Task: estimate the r2SCAN+rVV10 result for Cu incorporated on the Ni sublattice in HfNi$_{2}$Si$_{2}$ (hafnium nickel silicide) (space group #139) (10% Cu).
Answer: N(E) within ~0.4 eV of E$_{F}$ 0.472 states/eV per atom

Q: What does GGA-PBEsol give for V substituting for Ti in TiMo2Si2C5 (space group R3m) (1 in 4)?
A: The N(E) within ~0.4 eV of E$_{F}$ is 0.374 states/eV per atom.

Q: What does r²SCAN give for Sn incorporated on the Ti sublattice in Ti$_{4}$O$_{5}$ (titanium oxide) (space group #87) (1 in 16)?
A: The N(E) within ~0.4 eV of E$_{F}$ is 0.445 states/eV per atom.

Task: estimate the r2SCAN+D3(BJ) result for Hf incorporated on the Ta sublattice (site 1 of 2) in 6R-TaS$_{2}$ (1 in 8) (remark: doubtful: the cells may differ in a second way, such as a distortion that only some of them made, so their differences needn't come from the stated change).
Answer: N(E) within ~0.4 eV of E$_{F}$ 0.429 states/eV per atom

Q: What does HISS give for neutral antisite Ca on the Sc sublattice in Ca-Sc-In compound CaSc$_{2}$In$_{9}$ (space group #123) (24-atom cell)?
A: The N(E) within ~0.4 eV of E$_{F}$ is 0.380 states/eV per atom.

Q: What does HSE03 give for Ni$_{2}$Ge (nickel germanide) (space group #194)?
A: The N(E) within ~0.4 eV of E$_{F}$ is 0.424 states/eV per atom.

Task: estimate the optB88-vdW result for ScNi4Cu (space group F-43m).
Answer: N(E) within ~0.4 eV of E$_{F}$ 0.955 states/eV per atom

Task: estimate the GGA-PBEsol result for the Fe-Pt compound Fe$_{8}$Pt (space group #139).
Answer: N(E) within ~0.4 eV of E$_{F}$ 0.909 states/eV per atom, spin polarization around the Fermi energy 5.50 % and max. atomic spin moment m$_{s}$ 2.475 μ_B

Task: estimate the r²SCAN result for Pd incorporated on the Cu sublattice in Ag-Cu-Bi compound AgCu$_{4}$Bi (space group #216) (1 in 16).
Answer: N(E) within ~0.4 eV of E$_{F}$ 0.281 states/eV per atom

Task: estimate the r²SCAN result for the Y-Ag-Zn compound Y$_{4}$AgZn (space group #123).
Answer: N(E) within ~0.4 eV of E$_{F}$ 1.147 states/eV per atom

Q: What does WC give for B20 PdAl?
A: The N(E) within ~0.4 eV of E$_{F}$ is 0.274 states/eV per atom.

Q: What does MS1 give for Sn substituting for Sb in Al2AsSb (space group R-3m) (1 in 13)?
A: The N(E) within ~0.4 eV of E$_{F}$ is 0.335 states/eV per atom.

Task: estimate the SOGGA result for Al incorporated on the Hf sublattice (8-fold site) in Hf$_{5}$Si$_{3}$ (hafnium silicide) (space group #193) (1 in 20).
Answer: N(E) within ~0.4 eV of E$_{F}$ 0.514 states/eV per atom

Task: estimate the r2SCAN+rVV10 result for Co$_{3}$Si (cobalt silicide) (space group #221).
Answer: N(E) within ~0.4 eV of E$_{F}$ 0.888 states/eV per atom, spin polarization around the Fermi energy -51.06 % and max. atomic spin moment m$_{s}$ 1.550 μ_B

Task: estimate the GGA-PBEsol result for Mn incorporated on the Nb sublattice in NbS (niobium sulfide) (space group #156) (1 in 18).
Answer: N(E) within ~0.4 eV of E$_{F}$ 0.558 states/eV per atom, spin polarization around the Fermi energy -4.46 %, net magnetic moment of the simulation cell (spin only) 3.083 μ_B and max. atomic spin moment m$_{s}$ 3.268 μ_B

Task: estimate the HSE12 result for a neutral Se-site vacancy (site 2 of 9) in ordered PtSe$_{1.8}$Te$_{0.2}$ (space group #156) (60-atom cell).
Answer: N(E) within ~0.4 eV of E$_{F}$ 0.149 states/eV per atom

Q: What does MN15-L give for O incorporated on the S sublattice in 1T-NbS$_{2}$ (space group #164) (1 in 18)?
A: The N(E) within ~0.4 eV of E$_{F}$ is 0.456 states/eV per atom.

Q: What does HSE06 give for a neutral native Ge interstitial in ZrGe (zirconium germanide) (space group #63) (24-atom cell)?
A: The N(E) within ~0.4 eV of E$_{F}$ is 0.311 states/eV per atom.

Task: estimate the GGA-PBEsol result for Bi incorporated on the Si sublattice in NiSi (nickel silicide) (space group #59) (1 in 16).
Answer: N(E) within ~0.4 eV of E$_{F}$ 0.355 states/eV per atom

Task: estimate the r2SCAN+SOC result for ordered Zr$_{0.8}$Ti$_{0.2}$N (space group #87).
Answer: N(E) within ~0.4 eV of E$_{F}$ 0.374 states/eV per atom

Task: estimate the r²SCAN result for Hf$_{4}$NbMoC$_{6}$ (hafnium niobium molybdenum carbide) (space group #38).
Answer: N(E) within ~0.4 eV of E$_{F}$ 0.411 states/eV per atom

Q: What does HSE06 give for a neutral Sn-site vacancy (4-fold site) in Pd-Au-In-Sn compound PdAu$_{3}$In$_{3}$Sn$_{3}$ (space group #156) (30-atom cell) (remark: doubtful)?
A: The N(E) within ~0.4 eV of E$_{F}$ is 0.324 states/eV per atom.

Q: What does TM give for Pt incorporated on the Ni sublattice (next to 4 Mn and 8 Ni) in Mn-Fe-Pd-Ni compound MnFe$_{2}$Pd$_{4}$Ni$_{5}$ (space group #123) (20% Pt)?
A: The N(E) within ~0.4 eV of E$_{F}$ is 0.724 states/eV per atom, the spin polarization around the Fermi energy is -41.98 %, the net magnetic moment of the simulation cell (spin only) is 14.41 μ_B and the max. atomic spin moment m$_{s}$ is 3.542 μ_B.

Task: estimate the r²SCAN result for neutral antisite Cu on the Y sublattice in YCuAs$_{2}$ (yttrium copper arsenide) (space group #12) (32-atom cell).
Answer: N(E) within ~0.4 eV of E$_{F}$ 0.268 states/eV per atom